First-principles data

| Formula | Symmetry | Case | lab value | Method | Result |
|---|---|---|---|---|---|
| Ti6Nb3NiPd2 | No. 65 | - | - | OFR2 | formation energy -0.27 eV/atom |
| chalcopyrite CuGaSe2 | I-42d | +1.5% biaxial strain in the (110) plane | unstrained CuGaSe2 (chalcopyrite, I-42d): band gap = 1.68 eV | HSE06 | computed smallest direct gap 1.294 eV; energy relative to the unstrained cell 3.855 meV/atom; mean in-plane stress, positive in tension 1.834 GPa |